G0W0@ωB97X-D3(BJ)//ωB97X-D3(BJ) predicts that gaseous SiPhF3 (name: trifluoro(phenyl)silane) has an ionisation energy of occupied level 1, counted from the highest, degenerate levels grouped of 9.9 eV, an ionisation energy of occupied level 2, counted from the highest, degenerate levels grouped of 12.1 eV, an ionisation energy of occupied level 3, counted from the highest, degenerate levels grouped of 12.8 eV, an ionisation energy of occupied level 4, counted from the highest, degenerate levels grouped of 13.2 eV, an ionisation energy of occupied level 5, counted from the highest, degenerate levels grouped of 14.4 eV and an ionisation energy of occupied level 6, counted from the highest, degenerate levels grouped of 15.4 eV.
TASK gives an O vacancy near the SiO₂/4H-SiC(1-100) interface (1.3 Å from interface 1 in a-SiO₂, coordinated by 2 Si) (remark: one site in one model; shallow levels aren't counted) a charge state of lowest formation energy for E_F from E_v to E_c of 4H-SiC of 0.00 e.
r2SCAN with HSE06 band edges predicts that the Ge_Ga defect in cubic Al₃GaP₄ in P-43m, cubic (chemically ordered alloy) (remark: a further charge may be stable; this method missed its lab check) has a max. stable charge state q of 1 e and a lowest stable charge state q of 0.00 e.
r2SCAN predicts that BeTe in F-43m (in shear on (111) along [1-10], other stresses relaxed) (remark: not checked against measurements) has an engineering shear strain at peak shear stress of 38.5 %.